Compound & Case & Theory & Remark & Core-level Mo 3d5/2 binding energy (from the Fermi level, calibrated to one measured line) [eV] & Core-level Mo 3d5/2 binding-energy shift (relative to the substrate's own line) [eV] \\
\hline
uncovered (110) face of molybdenum & surface Mo atom (bonded to 10 Mo, and to Ga of the adsorbate; 0.1 Å below the adsorbate-free surface's top heavy atom; one of 3 alike) beside reacted GaEt3 (split into C4H10Ga (on Mo) and C2H5 (on Mo)), coverage 0.89 per nm² & PBEsol ΔSCF on r2SCAN+rVV10 geometries & its lab check passed, but had no case like this; other products may be lower & 227.55 & -0.34 \\